## β-Si₃N₄, P_Si–Mg_Si pair, charge 0, spin 1/2, about C1 symmetry, nucleus: Mg with 4 N at 1.92 to 2.00 Å, part of the defect, 2.0 Å from the atom with the most spin
HSE06 results
remark: the isotropic part lacks core polarization
²⁵Mg principal hyperfine coupling constant of smallest magnitude: 2.54 MHz
²⁵Mg HFC principal component Aii (middle in magnitude): 3.00 MHz
largest-magnitude principal value of the ²⁵Mg hyperfine tensor: 3.13 MHz